Calculated properties

When Ca substituting for Mg (next to 12 Cu, 1 In and 3 Mg) in Mg3Cu8In (P3m1) (1 in 9) is calculated with PET-OMat-S (machine-learned potential), the substitution energy is -0.07 eV.

When S substituting for Se in La2RhSe (R-3m) (1 in 7) is calculated with HSE06 (remark: doubtful: it includes the strain energy of another functional's geometry), the substitution energy is -0.13 eV.

We ran HSE06 on Fe(Ta) (site 1 of 2) in triclinic TaBiO4 (substituted fraction x = 1/4) (remark: doubtful: two programs disagree under PBEsol) and found that its substitution energy is 8.48 eV.

When Co(Ni) (site 3 of 3) in Ni3PdPt2 (C2) (substituted fraction x = 1/18) is calculated with PBEsol, the substitution energy is 0.01 eV.

When Mg substituting for Al in β1-Cu3Al (Fm-3m) (1 in 8) is calculated with HSE06 (remark: doubtful), the substitution energy is 0.46 eV.

When Ge substituting for Si (6-fold site) in BaAu6Si8 (R-3) (1 in 16) is calculated with r2SCAN, the substitution energy is 0.18 eV.

We ran HSE06 on Se(Ga) (site 1 of 2) in hexagonal Ga2S3 (P61) (substituted fraction x = 1/12) and found that its substitution energy is 3.77 eV.

When Ni(Fe) in L12 Fe3Ge (substituted fraction x = 1/24) is calculated with PBEsol, the substitution energy is -0.19 eV.

When Ge(Sb) (site 3 of 3) in Al8As5Sb3 (P1) (substituted fraction x = 1/6) is calculated with r2SCAN-L (remark: doubtful: it includes the strain energy of another functional's geometry), the substitution energy is 0.88 eV.

When Ti(Sc) (next to 6 S) in Sc4SeS3 (Pm-3m) (substituted fraction x = 1/16) is calculated with PET-OMat-S (machine-learned potential), the substitution energy is 1.46 eV.

When Br(O) (site 4 of 5) in LiHFeAsO5 (P-1) (substituted fraction x = 1/20) is calculated with r2SCAN (remark: not the ground state), the substitution energy is 3.06 eV.

When Ge(Ga) in chalcopyrite GaCuTe2 (substituted fraction x = 1/8) is calculated with HSE06 (remark: doubtful: it includes the strain energy of another functional's geometry), the substitution energy is 1.66 eV.